First-principles data

compound  symmetry  system  theory  remark  intragranular κ_lat along the a axis (grain size 100 nm) [W/(m·K)]  κL along b in a single 100 nm grain [W/(m·K)]  lattice contribution to the thermal conductivity along c within one grain of size 100 nm [W/(m·K)]
LaAs2P  Pm  at 600 K  DFT (r2SCAN)  metallic, and in good metals electrons carry most of the heat; the lattice part leaves out scattering by electrons, so may be too high  1.7  2.9  1.8
monoclinic Mn1 O7 P2  P2_1  at T = 300 K  r2SCAN+U  -  4.9  2.9  3.6
triclinic S8 V9  P1  at T = 600 K  DFT (r2SCAN)  -  3.4  2.1  3.1
rhombohedral ordered GeSe0.5S0.5  R3m  at T = 300 K  r2SCAN+rVV10  -  2.1  2.1  0.30
rhombohedral Cu3 S3 Te1 V1  R3m  at T = 300 K  DFT (r2SCAN)  -  3.6  3.6  3.7
RbY2CuS4  Cmcm  at 300 K  DFT (r2SCAN)  -  3.2  1.5  1.7
rhombohedral Cd1 In4 P4 Se1  R3m  at T = 300 K  r2SCAN+rVV10  -  7.5  7.5  2.5
rhombohedral Bi1 Se3 Y1  R3m  at T = 600 K  r2SCAN+rVV10  -  1.5  1.5  0.32
tetragonal Ga1 In1 Te4 Zn1  I-4  at T = 300 K  r2SCAN+rVV10  -  2.1  2.1  2.5
BiScIrO6  P-31c  at 300 K  DFT (r2SCAN)  -  2.0  2.0  1.9
double perovskite Ca2FeSbO6  -  at T = 600 K  r2SCAN+U  -  2.8  2.7  2.9
trigonal Al3 Ca3 O14 Sb1 Si2  P321  at T = 300 K  DFT (r2SCAN)  -  1.6  1.6  2.2
Ni2Co(PO4)2  P21  at 300 K  r2SCAN+U  -  3.4  5.2  3.5
Mg3Mn2O8  Cmce  at 300 K  r2SCAN+U  -  6.1  4.7  6.2
trigonal Al1 Bi1 O6 Rh1  P-31c  at T = 600 K  DFT (r2SCAN)  -  4.0  4.0  3.9
tetragonal Ga1 Li1 O6 Se2  I-42d  at T = 600 K  DFT (r2SCAN)  -  1.4  1.4  1.9